Calculated properties

Formula & Symmetry & Method & Mean atomic volume [A^3/atom] \\
\hline
NiIrSi$_4$ & R$\bar{3}$m & r²SCAN & 14 \\
Pd$_6$Si$_2$Ge & P$\bar{6}$ & GGA-PBE & 15 \\